Computed values

crystal	space group	case	functional	remark	result
Ba2RuFeO6	P4/mmm	ordering with P4/mmm symmetry, 67% of pairs unlike	PBEsol+DMFT	-	calculated band gap 0.00 eV
MgRh2S4	Fd-3m	in the MnRh2S4 lattice	r²SCAN	-	VRH shear modulus G 36.50 GPa; Hill-averaged Young's modulus 99.65 GPa; c11 155.0 GPa; c12 107.1 GPa; c44 48.40 GPa
TaNbSi2P2	Pm	-	r²SCAN	doubtful: the cell's symmetry or starting geometry may have kept it from a lower structure	bulk modulus B 137 GPa
CaFeAgSi2	I-4m2	-	GGA-PBEsol	not the ground state	net spin moment 0.39 Bohr magnetons per atom
RuPtRhAl	F-43m	-	WC	-	mean magnitude of the group velocity on the Fermi surface 2.094 10⁵ m/s
ZrPtSe3Te	Cm	at 1.5 GPa	r²SCAN+D3(BJ)	-	longest Se bond length in the first coordination shell 2.782 Å; relative volume change -4.477 %
Ga2SiGeO6	P31m	at 6 GPa	r²SCAN	-	m_e* 0.36 m_0
pseudocubic Si3P4	P-43m	-	HSE06+D3(BJ)	-	calculated E_g (direct) 1.123 eV
In3GaAl3Sb7	R3m	-	HSE	-	atomic volume 31.7 Å^3/atom
LaIrPb2	Cmcm	-	TM	-	calculated band gap 0.00 eV
CePt2Zn3	P6/mmm	-	MS-B86bl	-	net spin moment 0.15 Bohr magnetons per atom
LaVO4	I4_1/a	-	HSE	-	formation energy -3.17 eV atom⁻¹